DFT results

1. MgZr3N (Pm-3m): BEEF-vdW volume 18.6 Å³/atom
2. trigonal magnesium bromide (0001) grown on rhombohedral zirconium dichloride (0001): r2SCAN+rVV10 with HSE06 band edges valence offset (film less substrate) -3.53 eV, conduction offset (film less substrate) 0.559 eV
3. orthorhombic lanthanum chromite (110) contacted by hexagonal ruthenium (0001): r2SCAN+rVV10 with HSE06 band edges (remark: this method failed a lab check: a barrier's change between two metals on one substrate) electron barrier 2.66 eV, hole barrier 1.75 eV
4. P21/c ZrO2(11-1) on P-421m BaS3(001): r2SCAN+rVV10 with HSE06 band edges valence offset (film less substrate) -1.72 eV, conduction offset (film less substrate) 1.03 eV
5. trigonal lanthanum oxide (01-11)/trigonal Ge2As2Te5 (0001), fit 2: r2SCAN+rVV10 work of separation 0.416 J/m², shortest distance across 2.93 Å, interface dipole -0.616 eV
6. MgNb2O4 (Pbcm), partner: Pd(001): r2SCAN+rVV10 work of adhesion to Pd(001) by r2SCAN+rVV10 1.60 J/m², wetting ratio with Pd(001) by r2SCAN+rVV10 0.38, energy of the interface with Pd(001) by r2SCAN+rVV10 2.22 J/m²
7. cubic lithium iodide (100) grown on cubic strontium sulfide (100): r2SCAN+rVV10 with HSE06 band edges valence offset (film less substrate) 0.698 eV, conduction offset (film less substrate) 2.25 eV
8. cubic iridium (100)/orthorhombic Hf3AlN (001): r2SCAN+rVV10 work of separation 6.27 J/m², shortest distance across 2.43 Å, contact potential 1.71 eV
9. Cmc21 Ca3Ti2O7(110) on P3221 SiO2(10-10): r2SCAN+rVV10 with HSE06 band edges valence offset (film less substrate) 1.07 eV, conduction offset (film less substrate) -2.76 eV
10. F-43m AlAs(100) on P41212 SiO2(001), fit 2: r2SCAN+rVV10 with HSE06 band edges valence offset (film less substrate) 2.98 eV, conduction offset (film less substrate) -2.60 eV
11. Nb on CdSe(000-1): r2SCAN interface energy 0.0644 J/m²
12. Fm-3m LuS(100) on Fm-3m MgS(100): r2SCAN+rVV10 (remark: this method failed a lab check: work of separation) work of separation 1.30 J/m²
13. trigonal magnesium bromide (0001)/cubic sodium telluride (111): r2SCAN+rVV10 work of separation 0.159 J/m², shortest distance across 3.15 Å, interface dipole -0.0961 eV
14. Ta5CoSi2 (I4/mcm): r2SCAN density 13.39 g/cm³, energy above competing phases 134 meV/atom, cohesive energy 7.14 eV/atom, states at Fermi level 0.46 per eV per atom
15. I4/mmm In(001) on Fm-3m BaSe(100): r2SCAN+rVV10 with HSE06 band edges (remark: this method failed a lab check: a barrier's change between two metals on one substrate) electron barrier 0.694 eV, hole barrier 1.97 eV
16. cubic strontium fluoride (111)/trigonal Li2CeP2 (0001): r2SCAN+rVV10 work of separation 1.02 J/m², shortest distance across 1.80 Å, interface dipole 0.168 eV
17. α-FeSi2/beryllium telluride (110): r2SCAN interface energy 2.00 J/m²
18. orthorhombic copper monotelluride (001)/hexagonal aluminum nitride (10-10): r2SCAN+rVV10 (remark: this method failed a lab check: work of separation) work of separation 0.439 J/m²
19. F-43m CuI(100) on Pm-3m PbTiO3(100): r2SCAN+rVV10 with HSE06 band edges valence offset (film less substrate) 1.40 eV, conduction offset (film less substrate) 1.25 eV
20. B2 HfCo (Pm-3m), partner: MgO(001): r2SCAN+rVV10 work of adhesion to MgO(001) by r2SCAN+rVV10 1.66 J/m²
21. Fm-3m Pt(111) on R-3 MgTiO3(0001), fit 3: r2SCAN+rVV10 shortest distance across 2.35 Å, interface dipole 1.48 eV
22. cubic potassium (110)/cubic cadmium fluoride (111), fit 3: r2SCAN+rVV10 shortest distance across 2.49 Å, interface dipole -1.88 eV
23. PtSeTe/gallium(II) sulfide van der Waals heterostructure: HSE06 with r2SCAN's spin-orbit shift calculated lower sheet's gap 3.30 eV, calculated upper sheet's gap 1.13 eV
24. I4/mmm In(110) on Fm-3m RbI(100), fit 2: r2SCAN+rVV10 with HSE06 band edges (remark: this method failed a lab check: a barrier's change between two metals on one substrate) electron barrier 2.05 eV, hole barrier 2.55 eV
25. P42/mnm SnO2(100) on I41/amd LuVO4(110), fit 2: r2SCAN+rVV10 work of separation 1.54 J/m², shortest distance across 2.12 Å, interface dipole 0.539 eV
26. Hf6BTe2 (P-62m): r2SCAN net moment 0.00 μB/atom
27. hexagonal LaZn5 (10-10)/cubic calcium oxide (100), fit 2: r2SCAN+rVV10 shortest distance across 2.05 Å, interface dipole 2.35 eV
28. GeSi2O6 (C2): HSE06 calculated least direct gap 6.98 eV
29. P-3m1 MgBr2(0001) on C2/m In2Ge2O7(010): r2SCAN+rVV10 with HSE06 band edges valence offset (film less substrate) -0.181 eV, conduction offset (film less substrate) 1.40 eV
30. Zr3Ru (P4/mmm): r2SCAN bulk modulus 123 GPa
31. tetragonal magnesium fluoride (100)/cubic magnesium oxide (100): r2SCAN+rVV10 work of separation 0.929 J/m², shortest distance across 1.98 Å, interface dipole 0.443 eV
32. Fm-3m Au(111) on Aea2 Si2CN4(100): r2SCAN+rVV10 with HSE06 band edges (remark: this method failed a lab check: a barrier's change between two metals on one substrate) electron barrier 3.91 eV, hole barrier 1.86 eV